DFT results

Formula	Case	Method	Remark	Bader charge of reacting Ni (TS) [e]
amorphous SiO$_{2}$ with an areal OH density of 4.1 groups/nm²	reaction O-H* + O-Ni(acac)* → (O)2Ni* + Hacac (later ligand exchange; following O-H* + Ni(acac)2 → O-Ni(acac)* + Hacac; the grafted Ni is bonded to one O, one OH and one Si of the surface), 1.45 nm² cell	r²SCAN+rVV10	a structure isn't fully relaxed; one patch of a glass that a learned potential made	1.10